Computed values

With r2SCAN+U, we obtain for FeRh2O6 (P-31m, No. 162) an interband ε2 (0.5 eV) of 31, an interband ε2 (0.75 eV) of 19, an interband ε2 (1 eV) of 10, an interband ε2 (1.25 eV) of 5.2, an interband ε2 (1.5 eV) of 3.7 and an interband ε2 (2 eV) of 6.7.

With r2SCAN meta-GGA, we obtain for La2MgFe2 (Cmmm, No. 65) an interband ε2 (0.5 eV) of 42, an interband ε2 (0.75 eV) of 36, an interband ε2 (1 eV) of 35, an interband ε2 (1.25 eV) of 33, an interband ε2 (1.5 eV) of 26 and an interband ε2 (2 eV) of 18.

With r2SCAN meta-GGA, we obtain for BaAg2Al3 (P6/mmm, No. 191) an interband ε2 (3 eV) of 13 and an interband ε2 (5 eV) of 5.0.

With r2SCAN meta-GGA, we obtain for Sc8P3S4 (C2/m) an interband ε2 (0.5 eV) of 49, an interband ε2 (0.75 eV) of 37, an interband ε2 (1 eV) of 23, an interband ε2 (1.25 eV) of 17, an interband ε2 (1.5 eV) of 10 and an interband ε2 (2 eV) of 6.1.

With r2SCAN meta-GGA, we obtain for EuPd3 (Pm-3m) an interband ε2 (0.5 eV) of 14, an interband ε2 (0.75 eV) of 28, an interband ε2 (1 eV) of 13, an interband ε2 (1.25 eV) of 7.8, an interband ε2 (1.5 eV) of 12 and an interband ε2 (2 eV) of 16.

With r2SCAN meta-GGA, we obtain for KNa11 (P6/mmm, No. 191) an interband ε2 (0.5 eV) of 11, an interband ε2 (0.75 eV) of 2.8, an interband ε2 (1 eV) of 1.3, an interband ε2 (1.25 eV) of 0.74, an interband ε2 (1.5 eV) of 0.31 and an interband ε2 (2 eV) of 0.14.

Calculations on Ag6ZnSb (P-1, No. 2) with r2SCAN meta-GGA yield an interband ε2 (0.5 eV) of 59, an interband ε2 (0.75 eV) of 44, an interband ε2 (1 eV) of 42, an interband ε2 (1.25 eV) of 36, an interband ε2 (1.5 eV) of 31 and an interband ε2 (2 eV) of 20.

Calculations on MoRhPt4 (C2/m, No. 12) with r2SCAN meta-GGA yield an interband ε2 (3 eV) of 20 and an interband ε2 (5 eV) of 6.8.

Calculations on Ta3Nb2B6 (Cmmm) with r2SCAN meta-GGA yield an interband ε2 (3 eV) of 14 and an interband ε2 (5 eV) of 12.

With r2SCAN meta-GGA, we obtain for SrLa3Pd8 (P3m1, No. 156) an interband ε2 (0.5 eV) of 64, an interband ε2 (0.75 eV) of 42, an interband ε2 (1 eV) of 31, an interband ε2 (1.25 eV) of 31, an interband ε2 (1.5 eV) of 27 and an interband ε2 (2 eV) of 21.

With r2SCAN meta-GGA, we obtain for BaAu2Al (P6_3/mmc, No. 194) an interband ε2 (3 eV) of 3.8 and an interband ε2 (5 eV) of 4.5.

Calculations on SmCoGa5 (P4/mmm, No. 123) with r2SCAN meta-GGA yield an interband ε2 (3 eV) of 22 and an interband ε2 (5 eV) of 7.7.

With r2SCAN+rVV10, we obtain for LaY5Te6 (C2/m) an interband ε2 (0.5 eV) of 16, an interband ε2 (0.75 eV) of 5.0, an interband ε2 (1 eV) of 3.0, an interband ε2 (1.25 eV) of 2.5, an interband ε2 (1.5 eV) of 2.7 and an interband ε2 (2 eV) of 2.9.

Calculations on Ag2AuZnGa (P21/m) with r2SCAN meta-GGA yield an interband ε2 (0.5 eV) of 104, an interband ε2 (0.75 eV) of 69, an interband ε2 (1 eV) of 39, an interband ε2 (1.25 eV) of 30, an interband ε2 (1.5 eV) of 21 and an interband ε2 (2 eV) of 19.

Calculations on Mg3Rh3Ga2 (Immm, No. 71) with r2SCAN meta-GGA yield an interband ε2 (0.5 eV) of 60, an interband ε2 (0.75 eV) of 45, an interband ε2 (1 eV) of 31, an interband ε2 (1.25 eV) of 27, an interband ε2 (1.5 eV) of 25 and an interband ε2 (2 eV) of 18.

With r2SCAN meta-GGA, we obtain for Ba2Ge3Si (Fmmm) an interband ε2 (3 eV) of 9.4 and an interband ε2 (5 eV) of 6.5.